Simulation summary

| Crystal | Space group | Functional | Remark | Result |
|---|---|---|---|---|
| TiRuIrIn | F-43m | HSE06+SOC | - | 300 K intrinsic carrier concentration 3.4e+17 per cm³; 600 K intrinsic carrier concentration 1e+19 per cm³; 900 K intrinsic carrier concentration 4.1e+19 per cm³ |
| Sc2Se3 | R-3 | r2SCAN+SOC | The undoped crystal's own electrons and holes change the coefficient by 10 μV/K or more up to 10¹⁸ per cm³ at 900 K, and the second set's often at heavier doping and lower temperature too. Those values hang on the gap, and on giving electrons and holes the same relaxation time. r2SCAN usually makes a gap too narrow. HSE06 gives these bands a gap of 1.68 eV | 600 K intrinsic carrier concentration 2.1e+15 per cm³; 900 K intrinsic carrier concentration 1.7e+17 per cm³ |
| rhombohedral BiI3 | R-3 | r2SCAN+SOC | - | 900 K intrinsic carrier concentration 3.6e+16 per cm³ |
| BaAs2 | Pc | HSE06+SOC | - | 600 K intrinsic carrier concentration 5.5e+16 per cm³; 900 K intrinsic carrier concentration 1.5e+18 per cm³ |
| Th2AlH4 | I4/mcm | r2SCAN+SOC | The undoped crystal's own electrons and holes change the coefficient by 10 μV/K or more up to 10²¹ per cm³ at 300 K, up to 10²¹ at 600 K and up to 10²¹ at 900 K, and the second set's often at heavier doping and lower temperature too. Those values hang on the overlap, and on giving electrons and holes the same relaxation time. r2SCAN can close a real gap. HSE06 gives these bands no gap | 300 K intrinsic carrier concentration 1.6e+21 per cm³; 600 K intrinsic carrier concentration 1.6e+21 per cm³; 900 K intrinsic carrier concentration 1.8e+21 per cm³ |
| In2Se5 | Cc | r2SCAN+SOC | - | 900 K intrinsic carrier concentration 1.6e+16 per cm³ |
| NbO2I | Pnma | HSE06+SOC | - | 900 K intrinsic carrier concentration 6.3e+15 per cm³ |
| Sr2AgSbO6 | P21/c | r2SCAN+SOC | The undoped crystal's own electrons and holes change the coefficient by 10 μV/K or more up to 10¹⁸ per cm³ at 900 K, and the second set's often at heavier doping and lower temperature too. Those values hang on the gap, and on giving electrons and holes the same relaxation time. r2SCAN usually makes a gap too narrow. HSE06 gives these bands a gap of 2.50 eV | 900 K intrinsic carrier concentration 1.9e+17 per cm³ |
| ReTeS | F-43m | r2SCAN+SOC | The undoped crystal's own electrons and holes change the coefficient by 10 μV/K or more up to 10¹⁹ per cm³ at 300 K, up to 10¹⁹ at 600 K and up to 10²⁰ at 900 K, and the second set's often at heavier doping and lower temperature too. Those values hang on the gap, and on giving electrons and holes the same relaxation time. r2SCAN usually makes a gap too narrow. HSE06 gives these bands a gap of 0.43 eV | 300 K intrinsic carrier concentration 1.6e+18 per cm³; 600 K intrinsic carrier concentration 1.8e+19 per cm³; 900 K intrinsic carrier concentration 6.3e+19 per cm³ |
| LuCuSn | P63mc | HSE06+SOC | - | 300 K intrinsic carrier concentration 5.8e+20 per cm³; 600 K intrinsic carrier concentration 6e+20 per cm³; 900 K intrinsic carrier concentration 6.3e+20 per cm³ |
| InSiTe | R-3m | HSE06+SOC | - | 600 K intrinsic carrier concentration 9.7e+15 per cm³; 900 K intrinsic carrier concentration 2.9e+17 per cm³ |
| ordered HgGe0.5Si0.5P2 | I-4 | r2SCAN+SOC | The undoped crystal's own electrons and holes change the coefficient by 10 μV/K or more up to 10¹⁸ per cm³ at 900 K, and the second set's often at heavier doping and lower temperature too. Those values hang on the gap, and on giving electrons and holes the same relaxation time. r2SCAN usually makes a gap too narrow. HSE06 gives these bands a gap of 1.43 eV | 600 K intrinsic carrier concentration 1.1e+15 per cm³; 900 K intrinsic carrier concentration 7.8e+16 per cm³ |
| MgHg2Te3 | Cmc21 | HSE06+SOC | - | 600 K intrinsic carrier concentration 2.9e+15 per cm³; 900 K intrinsic carrier concentration 8.8e+16 per cm³ |
| ordered CdSe0.25S0.75 | R3m | r2SCAN+SOC | - | 600 K intrinsic carrier concentration 3.6e+14 per cm³; 900 K intrinsic carrier concentration 2.6e+16 per cm³ |
| In2Te3 | Cc | r2SCAN+SOC | The undoped crystal's own electrons and holes change the coefficient by 10 μV/K or more up to 10¹⁸ per cm³ at 900 K, and the second set's often at heavier doping and lower temperature too. Those values hang on the gap, and on giving electrons and holes the same relaxation time. r2SCAN usually makes a gap too narrow. HSE06 gives these bands a gap of 1.03 eV | 600 K intrinsic carrier concentration 1e+16 per cm³; 900 K intrinsic carrier concentration 3.7e+17 per cm³ |
| WMo2Te6 | P3m1 | HSE06+SOC | - | 600 K intrinsic carrier concentration 1.7e+16 per cm³; 900 K intrinsic carrier concentration 5.7e+17 per cm³ |
| Ag2HgSnTeSe3 | Cm | r2SCAN+SOC | The undoped crystal's own electrons and holes change the coefficient by 10 μV/K or more up to 10¹⁹ per cm³ at 300 K, up to 10²⁰ at 600 K and up to 10²⁰ at 900 K, and the second set's often at heavier doping and lower temperature too. Those values, of which some even have their sign reversed, hang on the gap, and on giving electrons and holes the same relaxation time. r2SCAN can close a real gap. HSE06 gives these bands a gap of 0.23 eV | 300 K intrinsic carrier concentration 2e+18 per cm³; 600 K intrinsic carrier concentration 7.9e+18 per cm³; 900 K intrinsic carrier concentration 2e+19 per cm³ |
| ThPtSn | F-43m | r2SCAN+SOC | The undoped crystal's own electrons and holes change the coefficient by 10 μV/K or more up to 10¹⁸ per cm³ at 600 K and up to 10¹⁹ at 900 K, and the second set's often at heavier doping and lower temperature too. Those values hang on the gap, and on giving electrons and holes the same relaxation time. HSE06 gives these bands a gap of 0.95 eV | 600 K intrinsic carrier concentration 1.6e+17 per cm³; 900 K intrinsic carrier concentration 3.7e+18 per cm³ |
| 4H-ZnSe | P63mc | r2SCAN+SOC | - | 900 K intrinsic carrier concentration 3.4e+14 per cm³ |
| AgCd2InS4 | I-42m | r2SCAN+SOC | The undoped crystal's own electrons and holes change the coefficient by 10 μV/K or more up to 10¹⁸ per cm³ at 900 K, and the second set's often at heavier doping and lower temperature too. Those values hang on the gap, and on giving electrons and holes the same relaxation time. r2SCAN usually makes a gap too narrow. HSE06 gives these bands a gap of 1.77 eV | 600 K intrinsic carrier concentration 4.4e+14 per cm³; 900 K intrinsic carrier concentration 3.9e+16 per cm³ |
| stannite Cu2HgSnS4 | - | r2SCAN+SOC | The undoped crystal's own electrons and holes change the coefficient by 10 μV/K or more up to 10¹⁹ per cm³ at 300 K, up to 10²⁰ at 600 K and up to 10²⁰ at 900 K, and the second set's often at heavier doping and lower temperature too. Those values, of which some even have their sign reversed, hang on the gap, and on giving electrons and holes the same relaxation time. r2SCAN usually makes a gap too narrow. HSE06 gives these bands a gap of 0.70 eV | 300 K intrinsic carrier concentration 1.6e+18 per cm³; 600 K intrinsic carrier concentration 8e+18 per cm³; 900 K intrinsic carrier concentration 2.1e+19 per cm³ |
| Ca3Ga2P4 | C2/c | HSE06+SOC | - | 900 K intrinsic carrier concentration 2.3e+15 per cm³ |
| half-Heusler LiInSn | - | r2SCAN+SOC | The undoped crystal's own electrons and holes change the coefficient by 10 μV/K or more up to 10²⁰ per cm³ at 300 K, up to 10²⁰ at 600 K and up to 10²⁰ at 900 K, and the second set's often at heavier doping and lower temperature too. Those values, of which some even have their sign reversed, hang on the overlap, and on giving electrons and holes the same relaxation time. r2SCAN can close a real gap. HSE06 gives these bands no gap | 300 K intrinsic carrier concentration 7.9e+19 per cm³; 600 K intrinsic carrier concentration 9.5e+19 per cm³; 900 K intrinsic carrier concentration 1.3e+20 per cm³ |
| C4H6ClCuN10 | P2/c | r2SCAN+SOC | The undoped crystal's own electrons and holes change the coefficient by 10 μV/K or more up to 10¹⁸ per cm³ at 300 K, up to 10²⁰ at 600 K and up to 10²⁰ at 900 K, and the second set's often at heavier doping and lower temperature too. Those values hang on the gap, and on giving electrons and holes the same relaxation time. r2SCAN usually makes a gap too narrow. HSE06 gives these bands a gap of 1.34 eV; The holes are so heavy that they may hop rather than move in bands, which the calculation assumes | 300 K intrinsic carrier concentration 1.2e+17 per cm³; 600 K intrinsic carrier concentration 2e+19 per cm³; 900 K intrinsic carrier concentration 1.3e+20 per cm³ |
| La5YN6 | C2/m | r2SCAN+SOC | The undoped crystal's own electrons and holes change the coefficient by 10 μV/K or more up to 10¹⁸ per cm³ at 300 K, up to 10²⁰ at 600 K and up to 10²⁰ at 900 K, and the second set's often at heavier doping and lower temperature too. Those values, of which some even have their sign reversed, hang on the gap, and on giving electrons and holes the same relaxation time. r2SCAN usually makes a gap too narrow. HSE06 gives these bands a gap of 0.74 eV | 300 K intrinsic carrier concentration 2e+17 per cm³; 600 K intrinsic carrier concentration 7.9e+18 per cm³; 900 K intrinsic carrier concentration 3.9e+19 per cm³ |
| BaAu2Te2 | I41/amd | HSE06+SOC | - | 900 K intrinsic carrier concentration 1.8e+15 per cm³ |
| ordered W0.25Mo0.75Se2 | P-6m2 | r2SCAN+SOC | The undoped crystal's own electrons and holes change the coefficient by 10 μV/K or more up to 10¹⁸ per cm³ at 900 K, and the second set's often at heavier doping and lower temperature too. Those values hang on the gap, and on giving electrons and holes the same relaxation time. r2SCAN usually makes a gap too narrow | 600 K intrinsic carrier concentration 1.2e+16 per cm³; 900 K intrinsic carrier concentration 5.5e+17 per cm³ |
| AlTe | P63/mmc | HSE06+SOC | - | 900 K intrinsic carrier concentration 1.8e+16 per cm³ |
| Ag2SnSe3 | Imm2 | r2SCAN+SOC | The undoped crystal's own electrons and holes change the coefficient by 10 μV/K or more up to 10²⁰ per cm³ at 300 K, up to 10²⁰ at 600 K and up to 10²⁰ at 900 K, and the second set's often at heavier doping and lower temperature too. Those values, of which some even have their sign reversed, hang on the overlap, and on giving electrons and holes the same relaxation time. r2SCAN can close a real gap | 300 K intrinsic carrier concentration 1.5e+19 per cm³; 600 K intrinsic carrier concentration 3.9e+19 per cm³; 900 K intrinsic carrier concentration 8.2e+19 per cm³ |
| NaMgSb | P4/nmm | HSE06+SOC | - | 900 K intrinsic carrier concentration 1.9e+16 per cm³ |
| BiRuTe | P21/c | r2SCAN+SOC | The undoped crystal's own electrons and holes change the coefficient by 10 μV/K or more up to 10¹⁹ per cm³ at 600 K and up to 10²⁰ at 900 K, and the second set's often at heavier doping and lower temperature too. Those values, of which some even have their sign reversed, hang on the gap, and on giving electrons and holes the same relaxation time. r2SCAN usually makes a gap too narrow. HSE06 gives these bands a gap of 0.76 eV | 300 K intrinsic carrier concentration 1e+16 per cm³; 600 K intrinsic carrier concentration 1.9e+18 per cm³; 900 K intrinsic carrier concentration 1.9e+19 per cm³ |
| ordered MgGeAs1.5P0.5 | C2 | r2SCAN+SOC | - | 900 K intrinsic carrier concentration 1.1e+16 per cm³ |